Q: What does r²SCAN with HSE06 band edges give for substitutional tantalum on the titanium site in anatase TiO2 (I41/amd, #141) (remark: further charges may be stable)?
A: The (+1/0) thermodynamic transition level above the valence band edge is 3.63 eV.

Task: estimate the DFT-r2SCAN result for hexagonal ZrOsP (P-62m, #189).
Answer: unsigned quadrupole coupling constant (QCC) of Os 23.2 MHz and highest nuclear quadrupole resonance frequency of osmium 11.8 MHz

Q: What does r²SCAN shifted to the HSE06 gap + spin-orbit coupling give for rhombohedral Cs4CdBi2 (R-3m, #166)?
A: The linear absorption coefficient (direct transitions, 589 nm) is 20 per μm.

Task: estimate the r²SCAN+rVV10 result for NbP(001) on top of ZnF2(100) (remark: this method failed a lab check: work of separation).
Answer: ideal work of separation (W_sep) 1.03 J/m²

Task: estimate the r²SCAN + spin-orbit coupling result for monoclinic Ca2Fe2Si2N (C2/m, #12).
Answer: orbital moment of Fe with magnetisation in the [1 −0.07 0.23] direction 0.051 μ_B and orbital moment of Fe with magnetisation in the [−0.01 1 −0.06] direction 0.033 μ_B

Task: estimate the DFT-r2SCAN result for monoclinic La8FePd2 (C2/m, #12).
Answer: mean La Bader volume 34.5 Å³, mean Fe Bader volume 23.7 Å³ and mean Pd Bader volume 30.5 Å³

Q: What does DFT-r2SCAN give for orthorhombic ZrRhPdAu (Pmmm, #47)?
A: The quadrupole asymmetry parameter for zirconium is 0.15.

Task: estimate the DFT-r2SCAN result for monoclinic MgSeO3·2H2O (P21/c, #14) (T/K = 300).
Answer: percentage of the inverse lifetime of heat-carrying phonons due to four-phonon collisions 6 and coherences' conductivity κC as a percentage of total lattice thermal conductivity 17